According to r2SCAN ΔSCF on HSE06 geometries, a Si atom (bonded to 3 C at 1.89 to 1.94 Å and 1 Si at 2.43 Å; 1.5 Å from the defect's centre; 0.7 Å into the 4H-SiC from the interface) at an O vacancy (charge 0; 0.6 Å into the amorphous SiO2 from the interface) in a stack of SiO2/4H-SiC(11-20) stack (remark: atoms' shifts narrowly missed their lab check; one small model of the interface; the frozen core made Si's shifts 12% too large in test molecules) has a core-level Si 2p binding-energy shift (relative to the mean line inside the 4H-SiC without the defect) of -0.09 eV.
According to HSE06 ΔSCF, a Si atom (bonded to 1 O at 1.62 Å and 3 Si at 2.31 to 2.32 Å; bonded to the added O; 8.7 Å into the Si from the other interface) at interstitial O (charge 0; 8.1 Å into the Si from the interface) in a stack of SiO2/Si(001) under 1.5% biaxial compressive strain (remark: atoms' shifts narrowly missed their lab check; one small model of the interface; the frozen core made Si's shifts 12% too large in test molecules) has a core-level Si 2p binding-energy shift (relative to the mean line inside the Si without the defect) of 0.56 eV.